Task: estimate the r2SCAN meta-GGA result for a self-localized electron in CaIn₂F₈ (space group C2/m).
Answer: trapping energy 0.52 eV, level below conduction band 2.68 eV, distortion energy 2.16 eV and hopping barrier 0.52 eV

Task: estimate the r2SCAN meta-GGA result for cubic perovskite SrCoO3 (space group Pm-3m).
Answer: energy of formation -1.94 eV per atom

Q: What does r²SCAN with HSE06 band edges give for substitutional phosphorus on the silicon site in CaZnSi₂O₆ clinopyroxene (optimal growth conditions for forming the defect)?
A: The formation energy with Fermi level in mid gap is 0.63 eV.

Q: What does r2SCAN meta-GGA give for a (001) slab of lithium scandium tetrafluoride (LiScF₄) (space group I4₁/a) (terminated by 2 F, with LiSc beneath)?
A: The surface energy is 0.54 J/m².

Task: estimate the r2SCAN meta-GGA result for a neutral vacant gallium site in LaPdGa (space group Pnma) (gallium-rich environment).
Answer: defect formation energy 1.72 eV

Task: estimate the r²SCAN+rVV10 with HSE06 band edges result for interstitial selenium in Zn₂SnSe₄ (space group I4̄).
Answer: zero phonon line (electron capture at charge +1) 1.24 eV, relaxation energy (electron capture at charge +1) 0.46 eV, mean phonon energy (electron capture at charge +1) 17 meV, lower bound on the Huang Rhys factor (electron capture at charge +1) 26.3, classical barrier to nonradiative capture (electron capture at charge +1) 0.33 eV and emission peak if radiative (electron capture at charge +1) 0.78 eV

Task: estimate the r2SCAN meta-GGA result for a (102) slab of Y₂AuIn (space group P4/mmm) (Y-terminated, with AuIn beneath).
Answer: tensile surface stress averaged over directions 1.6 N/m

Task: estimate the r²SCAN+rVV10 result for the (0001) surface of K6Na3AlSb4 (space group P63/mmc) (ending in half a plane of K over Na3AlSb3, from the bulk band edges).
Answer: electron affinity 1.48 eV

Task: estimate the r2SCAN meta-GGA result for a neutral vacant uranium site in Pr₃UO₆Cl₃ (space group P6₃/m) (uranium-rich environment).
Answer: unrelaxed formation energy 20.87 eV and change of net moment without 4f moments 0.0 μB

Task: estimate the r²SCAN with HSE06 band edges result for a lithium-on-thallium antisite in LiTlNd₂Mo₄O₁₆ (space group C2/c) (optimal growth conditions for forming the defect) (remark: further charges may be stable).
Answer: formation energy with Fermi level in mid gap 0.57 eV

Task: estimate the r2SCAN meta-GGA result for the Ag–Sn exchange defect in orthorhombic Ag₃Sn (charge: 0).
Answer: energy to exchange two nearby atoms 0.44 eV

Task: estimate the r²SCAN+rVV10 result for InGa₂PaBr₈ (space group P2/m).
Answer: exfoliation energy without relaxing the layer 12.3 meV/Å², layer spacing in the crystal 4.89 Å and shortest contact between layers 3.19 Å

Task: estimate the r2SCAN meta-GGA result for the (010) surface of K2SrCu(NO2)6 (space group Fmmm) (ending in N over K2O4, from the bulk band edges).
Answer: electron affinity 4.17 eV

Task: estimate the r²SCAN+rVV10 result for Ni₂MnSe₃ (space group P2₁/m).
Answer: energy of formation -0.44 eV per atom

Task: estimate the r2SCAN meta-GGA result for the (101) surface of NbMo7 (space group P4/mmm) (ending in half a plane of NbMo over 2 Mo).
Answer: outer atoms move out from slab middle (Nb) -0.23 Å and outer atoms move out from slab middle (Mo) -0.32 Å

Task: estimate the HSE06 hybrid DFT result for a (100) slab of La₂O(CN₂)₂ (space group C2/c) (N-terminated, with C beneath, from the bulk band edges).
Answer: electron affinity 2.71 eV

Q: What does r2SCAN meta-GGA give for a (110) slab of Zr₂TiInN (space group P4/mmm) (terminated by a half layer of Zr, with TiInN beneath)?
A: The tensile surface stress averaged over directions is 0.6 N/m.

Q: What does HSE06 hybrid DFT give for a random alloy of AgAl0.125Ga0.875Se2 (space group I-42d)?
A: The calculated band gap is 1.50 eV.

Task: estimate the HSE06 hybrid DFT result for a (101̄) slab of SrMgB₂O₅ (space group P2₁/c) (terminated by a half layer of Sr, with Mg, O, O, O, B₄O₄, O, O, O, Mg and 2 Sr beneath, from the bulk band edges).
Answer: electron affinity -0.80 eV

Q: What does r2SCAN meta-GGA give for the (10-11) surface of Nb4AlC3 (space group P63/mmc) (ending in Nb (out of NbC) over Al (out of NbAl), C, Nb (out of NbAl) and Nb)?
A: The work function is 4.02 eV.

In experiments on CoSe (P63/mmc), the formation enthalpy is -14.6 kcal/mol, or -0.317 eV/atom (298 K).
Q: What does r²SCAN+rVV10 give for cobalt monoselenide (CoSe) (space group P3̄m1)?
A: The energy of formation is -0.20 eV per atom.

Q: What does HSE06 hybrid DFT give for the complex formed by substitutional carbon on the oxygen site and substitutional nitrogen on the oxygen site in o-hafnium(IV) oxide (space group Pca2₁)?
A: The net spin moment (charge +3) is 0 μB, the net spin moment (charge +1) is 0 μB, the net spin moment (charge 0) is 1 μB, the net spin moment (charge -1) is 0 μB and the net spin moment (charge -3) is 0 μB.

Task: estimate the r²SCAN+U result for a (112̄0) slab of Na₆MnO₄ (space group P6₃mc) (terminated by Na (out of NaO), with O (out of NaO) and Na beneath).
Answer: outer atoms move out from slab middle (Na) -0.06 Å

Q: What does HSE06 hybrid DFT give for a (101̄1) slab of CaAl2Si2-type BaMg₂As₂ (space group P3̄m1) (Mg-terminated, with As beneath, from the bulk band edges)?
A: The ionization potential is 3.91 eV.

Q: What does r²SCAN with HSE06 band edges give for a vacant gallium site in GaGeO₃ (space group P3̄1m) (optimal growth conditions for forming the defect)?
A: The formation energy with Fermi level in mid gap is 6.92 eV.

Q: What does HSE06 hybrid DFT give for the hydrogen interstitial in Fr₃Lu(PO₄)₂ (space group P3̄m1)?
A: The transition level above valence band (+1/-1) is 4.37 eV and the transition level below conduction band (+1/-1) is 1.71 eV.

Task: estimate the HSE06 hybrid DFT result for a (101̄1) slab of SrCuAs (space group P6₃/mmc) (terminated by a half layer of Sr, with Cu beneath, from the bulk band edges).
Answer: ionization potential 2.25 eV

Q: What does r²SCAN+rVV10 give for a disordered solid solution of NbSe₁.₅S₀.₅ (space group P6₃/mmc)?
A: The mean nearest neighbour distances (Nb–Se) is 2.61 Å and the mean nearest neighbour distances (Nb–S) is 2.48 Å.

Q: What does HSE06 hybrid DFT give for a vacant silver site in La₂AgP₂O (space group C2/m)?
A: The transition level above valence band (0/-1) is 0.01 eV and the transition level below conduction band (0/-1) is 0.56 eV.

Q: What does HSE06 hybrid DFT give for the hydrogen interstitial in akimotoite (magnesium metasilicate)?
A: The transition level above valence band (+1/-1) is 5.93 eV and the transition level below conduction band (+1/-1) is 2.21 eV.

Task: estimate the r²SCAN+rVV10 with HSE06 band edges result for substitutional magnesium on the copper site in Cu₂HgGeTe₂Se₂ (space group C2) (remark: further charges may be stable).
Answer: transition level above valence band (+1/0) 0.42 eV and transition level below conduction band (+1/0) 0.00 eV

Q: What does r²SCAN with HSE06 band edges give for the hydrogen interstitial in YMoB₄ (space group Pbam) (optimal growth conditions for forming the defect)?
A: The formation energy with Fermi level at valence band top (charge +1) is 1.21 eV and the formation energy with Fermi level at valence band top (charge 0) is 1.73 eV.